Computed values

single-silanol-terminated (101) surface of α-cristobalite SiO2 with a hydroxyl density of 4.9 nm⁻², etch step (*O)3SiF + HCl(g) + NH3(g) → (*O)2SiClF + *OH + NH3(g) (HCl breaking the Si-O back bond, with NH3 as the proton's relay), 1.63 nm² cell
functional: r²SCAN+rVV10
remark: the saddle covers only a later part of the step; charges from the smooth valence density
Bader effective charge of the reacting O atom at the reaction's saddle point: -1.53 e
Bader effective charge of the reacting Si atom at the reaction's saddle point: 3.19 e
Bader effective charge of the reacting Cl atom at the reaction's saddle point: -0.77 e
Bader effective charge of the reacting N atom at the reaction's saddle point: -1.26 e

bare Ru(0001) surface, HfCl4 adsorbed on a full inhibitor layer of butanal (bound by butanal → C4H7O* + ½ H2; 3.8 per nm²), 1.57 nm² cell
functional: transition-state theory on rev-vdW-DF2//r²SCAN+rVV10
remark: not checked against measurements; it binds more strongly between the inhibitors; with estimated vibrations
base-10 logarithm of the rate constant for desorption of the intact molecule in s⁻¹ at 150 °C: 12.8

hydroxylated monoclinic HfO2(-111), with 2.3 terminal OH and 2.3 bridging OH per nm², surface Hf atom (bonded to 6 O, and to O of the adsorbate; 1.6 Å below the adsorbate-free surface's top heavy atom) beside the adsorbed product of the step O-Hf(C5H5)(NMe2)2* + H2O → O-Hf(C5H5)(NMe2)(OH)* + HNMe2 (earlier: HfCp(NMe2)3 binds at O-H and loses NMe2 as HNMe2), coverage 0.76 per nm²
functional: PBEsol ΔSCF on r²SCAN+rVV10 geometries
remark: its lab check passed, but had no case like this; its calibration, in a metal, may not carry over; the product may have lower forms; less sure for a transition metal in a compound
E_B(Hf 4f7/2) (adsorbate-free surface E_vac = 0, calibrated to one experimental line): 21.13 eV

pristine W(110), O atom (bonded to 3 W of the surface) of reacted N2O (split into N2 (on W) and O (on W)), coverage 0.88 per nm²
functional: r²SCAN ΔSCF on r²SCAN+rVV10 geometries
remark: not checked against measurements; other products may be lower
O 1s binding energy plus the adsorbate-free surface's work function minus the 1s binding energy of O bonded to N in gaseous N2O: -6.36 eV
O 1s initial-state shift vs. N-bound O in N2O(g), adsorbate-free surface work function added: -1.30 eV
final-state relaxation contribution to the O 1s chemical shift from oxygen bonded to nitrogen in the free N2O molecule, vacuum-referenced by adding the adsorbate-free surface's work function: -5.06 eV

the product complex of the gas-phase ligand exchange SnCl4 + Al(CH3)3 → Sn(CH3)Cl3 + Al(CH3)2Cl, singlet
functional: ωB97M-V//ωB97X-D3(BJ)
remark: not checked against measurements
H − H(separated reactants) at 298 K: -157.4 kJ mol⁻¹

fluorinated cubic Y2O3(111) (bixbyite structure, θ_F = 9.3 nm⁻²), surface Y atom (bonded to 4 O and 3 F; 1.3 Å below the surface's top heavy atom; one of 8 alike)
functional: PBEsol ΔSCF on r²SCAN+rVV10 geometries
remark: its lab check passed, but had no case like this; one of several forms of this termination; its calibration, in a metal, may not carry over; less sure for a transition metal in a compound
Y 3d5/2 binding energy (referenced to the vacuum level, calibrated to one measured line): 161.78 eV

gas-phase reaction NHCHCHNH → NHCHCN + H2
functional: transition-state theory on r²SCAN-D4//PBE0-D3(BJ) with Lindemann falloff
remark: the same calculation in ωB97M-V missed its lab check on main-group rates
common logarithm of the gas-phase rate coefficient in s⁻¹ at 300 °C, N2 pressure 100 Pa: -20.8

C-precovered Mo(321) (5.4 C per nm²) with adsorbed CH4, 1.11 nm² cell
functional: optB88-vdW//rev-vdW-DF2
remark: the same calculation in rev-vdW-DF2 missed its lab check on clean surfaces; the surface itself rearranges; the layer rearranges into a lower form than its reference; the layer has a lower arrangement that the search missed
ΔE_ads (negative for stable adsorption): -0.45 eV

amorphous 2:2:1 indium-gallium-zinc oxide, In atom (with a share of the trapped electrons; neighbours O at 2.07, 2.12, 2.32 and 2.51 Å; nearest metal In at 2.74 Å; 2.64 Å from the defect) at interstitial H (charge -1; as a hydroxyl; nearest metals In at 2.6 Å, Ga at 2.7 Å, In at 2.8 Å, In at 2.9 Å and In at 2.9 Å)
functional: r²SCAN
remark: a learned potential made the glass; the structure isn't a minimum in HSE06; metals trap two of the electrons, and in HSE06 such forms are almost never as stable as charge +1; includes a lasting rearrangement of the glass
change in s-orbital occupation in the atomic sphere relative to the same atom in the defect-free structure: 0.17

a-InGaZnO4 (low density, 4.75 g/cc), O atom (neighbours Ga at 1.82 Å (which has 4 O), Zn at 1.95 Å (4 O), In at 2.08 Å (5 O); 3.28 Å from the defect) at an O vacancy (charge +1; the missing O was bonded to 2 In, 1 Ga and 1 Zn; nearest metals Ga at 2.1 Å, In at 2.1 Å, Zn at 2.6 Å, In at 2.6 Å and Zn at 3.5 Å)
functional: HSE06 on r²SCAN geometries
remark: not checked against measurements; a learned potential made the glass; this form is never the stable one in HSE06
¹⁷O isotropic hfcc: -64.3 MHz
smallest-magnitude ¹⁷O A-tensor principal component: -56.8 MHz
principal ¹⁷O hyperfine coupling constant of intermediate magnitude: -57.1 MHz
principal value of A(¹⁷O) with the largest magnitude: -79.0 MHz

atomic N adsorbed on bare β-Ga2O3(010), coverage 0.73 per nm²
functional: r²SCAN+rVV10
remark: the surface is metastable, as it has a lower form; a bond of the surface opens
adsorbate net charge from Bader analysis: -0.47 e
vacuum level shift upon adsorption: 0.08 eV
absolute Hirshfeld spin moment of the adsorbate: 0.61 μB

amorphous Si3N4 with 4.3 F and 4.3 NH per nm², reaction RuO4 → RuO4* (with its Ru=O added across a bond of the surface's Si, which opens), 1.16 nm² cell, gas at 10 Pa
functional: transition-state theory on optB88-vdW//r²SCAN+rVV10
remark: r2SCAN+rVV10 missed its lab check on sticking probabilities; its edge-sharing tetrahedra may be unusually reactive; one patch of a glass that a learned potential made; the product can fall back, so it assumes a further step that takes 1 s; the slab has a lower form; with estimated vibrations
log10 of the net rate per site in s⁻¹ at 150 °C, ignoring competing reactions: -11.5
log10 of the net rate per site in s⁻¹ at 250 °C, ignoring competing reactions: -11.8
log10 of the net rate per site in s⁻¹ at 350 °C, ignoring competing reactions: -12.1
log10 of the net rate per site in s⁻¹ at 450 °C, ignoring competing reactions: -12.2

3C-carborundum, Fe_Si, charge -1, 5 unpaired electrons, no free-carrier scattering, 1e20 defects/cm³
functional: PBEsol (partly with r²SCAN force constants) + T-matrix and Boltzmann transport
remark: the same calculation in r2SCAN missed its lab check on dopants that give free carriers; the defect's scattering is probably a little low; leaves out scattering by the defect's spin or reorientation
mean phonon-defect scattering rate at 2 THz (force-constant perturbation only): 0.066 ns⁻¹
mean phonon-defect scattering rate at 3 THz (force-constant perturbation only): 0.35 ns⁻¹
mean phonon-defect scattering rate at 4 THz (force-constant perturbation only): 1.2 ns⁻¹
mean phonon-defect scattering rate at 6 THz (force-constant perturbation only): 11 ns⁻¹
mean phonon-defect scattering rate at 8 THz (force-constant perturbation only): 75 ns⁻¹
mean phonon-defect scattering rate at 12 THz (force-constant perturbation only): 67 ns⁻¹

unsupported (101) nanosheet comprising 8 cationic layers of t-ZrO2 (P42/nmc), indexed on a 3.6 × 3.6 × 5.2 Å cell, with 4 H2O taken up on each face per 45 Å² cell
functional: PBEsol on r²SCAN+rVV10 geometries
remark: not checked against measurements; sensitive to the arrangement of H
absolute difference in E_vac between the top and bottom surfaces: 0.01 eV

boron monoarsenide (BAs) in F-43m, No. 216, Si solute atom at an B lattice site, coherent TB on (111),, a rotation twin, charge +1, relative to its site in the bulk on the polar fault's lower-energy side
functional: HSE06 on r²SCAN geometries (VASP)
remark: not checked against measurements; uncertain by about 0.005 eV from the potential step across the fault
E_site (hexagonal stacking, 1.1 Å from the fault midplane toward the anion face): -0.050 eV
E_site at d = 1.7 Å from the fault center (cation-face side, cubic layer): -0.005 eV

wurtzite GaN co-doped with Mg (25% of cation sites) and Zr (25% of cation sites), stress-free, one quasi-random Ga24Mg12Zr12N48 cell
functional: HSE06
remark: not checked against measurements
electromechanical coupling coefficient k_t²: 23.3 %

thin IrO2 layer, melted and quenched, on top of an fcc-Ir(111) surface, layer of 41 atoms per nm², mean of 2 samples, 102 Å² surface cell
functional: LAK + Boltzmann transport
remark: the same calculation in r2SCAN missed its lab check; a learned potential made the layer
1 − p, with p the Fuchs specularity parameter (0 for specular reflection): 0.822
thickness-normalized surface resistivity contribution, Δρ·t per surface, thick film: 4.86 μΩ cm nm

the gas-phase protolysis Ti(N(CH3)2)4 + NH3 → Ti(N(CH3)2)3(NH2) + HN(CH3)2
functional: transition-state theory with Eckart tunneling on ωB97M-V//ωB97X-D3(BJ)
remark: this method missed its lab check on rates
log₁₀ of the rate coefficient in cm³ molecule⁻¹ s⁻¹ at 100 °C in the high-pressure limit: -21.5
log₁₀ of the rate coefficient in cm³ molecule⁻¹ s⁻¹ at 200 °C in the high-pressure limit: -20.0
log₁₀ of the rate coefficient in cm³ molecule⁻¹ s⁻¹ at 300 °C in the high-pressure limit: -18.9
log₁₀ of the rate coefficient in cm³ molecule⁻¹ s⁻¹ at 400 °C in the high-pressure limit: -18.1

the reaction SiBr2I2* → SiBrI2* + Br* on Si-terminated C49-TiSi2(021) (axes a < c < b)
functional: rev-vdW-DF2
remark: not checked against measurements; the surface itself rearranges; an adsorbate has partly split
ΔE_r (each adsorbed species calculated separately): -1.78 eV

reaction SnCl4(g) + e⁻ → SnCl3(g) + Cl⁻(g)
functional: ωB97M-V//ωB97X-D3(BJ)
remark: not checked against measurements
0 K thermochemical threshold energy: -0.03 eV

Rh_Mo in MoSi2(112) (tetragonal, Si-terminated, site depth 3.1 Å)
functional: BEEF-vdW on rescaled rev-vdW-DF2 geometries
remark: the same calculation in rev-vdW-DF2 missed its lab check on pure metals
ΔE_sub (Rh from Rh(s), Mo to Mo(s)): 0.22 eV
ΔE_seg (this site minus the equivalent site at 5.0 Å depth): -0.27 eV

Na/1H-WSe2 free-standing monolayer with two adjacent top-face Se monovacancies (one Na atom), at the transition state for passing through
functional: r²SCAN+rVV10
ΔE_def(sheet): 5.69 eV

Si(110) with H termination away from the reaction site, reaction SiH3Cl(g) → SiH2Cl* + H* (dissociative adsorption) at two bonded surface atoms (bare Si and bare Si), 1.25 nm² cell
functional: transition-state theory on HSE06-D3(BJ)//r²SCAN+rVV10 with a CCSD(T) cluster correction
remark: r2SCAN+rVV10 missed its lab check on barriers
log10 k_ads→TS (k in s⁻¹) at 800 °C: 10.7
log10 k_ads→TS (k in s⁻¹) at 1000 °C: 10.9

amorphous 5:1:3 indium-gallium-zinc oxide, Zn atom (bonded to 4 O; 3.95 Å from the defect) at interstitial H (charge -1; as a hydroxyl; nearest metals Zn at 2.5 Å, Zn at 2.6 Å, Zn at 2.6 Å, In at 2.9 Å and In at 2.9 Å)
functional: HSE06 on r²SCAN geometries
remark: such values missed their lab check; a learned potential made the glass; metals trap two of the electrons, and in HSE06 such forms are almost never as stable as charge +1; includes a lasting rearrangement of the glass
⁶⁷Zn quadrupolar coupling constant C_Q: 24.2 MHz

hexagonal lanthanum(III) oxide in P-3m1, No. 164, Au_i
functional: DD-RSH-CAM
shortest Au–O bond length, q = +3: 2.00 angstrom
shortest Au–O bond length, q = +1: 2.00 angstrom
shortest Au–O bond length, q = -1: 2.73 angstrom

rutile-phase TiO2 containing 2 Ga in place of Ti and 2 Cl in place of O per 8 formula units, lowest arrangement found, stress-free, space group Cm, the ideal rutile cell's axes a ≤ b
functional: PBEsol on r²SCAN+rVV10 geometries
remark: not checked against measurements
average titanium Born charge along a: 4.91 e
average Born effective charge of Ti along the b axis: 4.91 e
site-averaged BEC of Ti along c: 6.52 e
average gallium Born charge along a: 3.92 e
average Born effective charge of Ga along the b axis: 3.92 e
site-averaged BEC of Ga along c: 3.78 e

wurtzite-structure Al0.75Sc0.25N with 6.25% cation-site occupancy by hafnium and 2.08% charge-compensating metal-site vacancies, (0001) film at -3% biaxial strain, one quasi-random Al32Sc12Hf3N48 cell
functional: r²SCAN+rVV10
remark: this method missed its lab check
ε∞ (E ⊥ c): 4.98
optical dielectric constant along the c-axis: 5.24

HfO2/SiO2 gate stack on Si(110), Hf atom (bonded to 5 O at 1.91 to 2.17 Å; 2.3 Å into the amorphous HfO2 from the SiO2/HfO2 interface nearest the channel's upper face) in a stack
functional: PBEsol ΔSCF on HSE06 geometries
remark: atoms' shifts narrowly missed their lab check; one small model of the interface; a final state kept from drawing electrons into an empty level; the frozen core made Hf's shifts 21% too large in test molecules
core-level shift (CLS) of Hf 4f from its mean binding energy at interior sites of the amorphous HfO2: 0.16 eV
Hf 4f binding-energy shift in the initial-state approximation, referenced to the mean line inside the amorphous HfO2 layer: 0.07 eV
final-state part of the Hf 4f CLS (vs. a-HfO2 interior mean): 0.09 eV

the gas-phase ion-pair formation e⁻ + CHFCl → CHCl⁺ + F⁻ + e⁻
functional: CCSD(T)//ωB97X-D3(BJ)
remark: not checked against measurements
0 K thermochemical threshold energy: 10.56 eV

Al at the Σ3 (111)[1-10] symmetric tilt grain boundary in fcc Ir, one solute atom per 0.77 nm²
functional: RPBE
remark: only its sign in r2SCAN was checked against measurements
effect of solute on work of separation, per solute atom, Rice-Wang (positive = cohesion-enhancing, negative = embrittling), without solute rearrangement to other surface sites: -0.12 eV

Mo adatom on free-standing O-doped 1H-WS2 monolayer (one upper-face S replaced by O)
functional: HSE06+rVV10 on r²SCAN+rVV10 geometries
remark: the same calculation in r2SCAN+rVV10 missed its lab check; a lower state that displaces an atom of the sheet isn't counted
depth of the deepest binding site below the free-atom energy (positive if bound): 1.52 eV
lowest-energy-site energy with respect to an adatom on the pristine monolayer: -0.72 eV

gas-phase reaction MoOCl4 + cyclo[OSiH2OSiH2OSiH2OSiH2] → MoO(OSiH2OSiH2OSiH2OSiH2Cl)Cl3, second reactant: a molecular model of a siloxane ring of four Si; surface modeled: silica
functional: ωB97X-D3(BJ)
activation entropy ΔS‡ at 298 K and 1 bar for the singlet pathway from isolated reactants: -204.6 J/(mol K)
ZPE correction to the singlet barrier height measured from the isolated reactants: 4.6 kJ mol⁻¹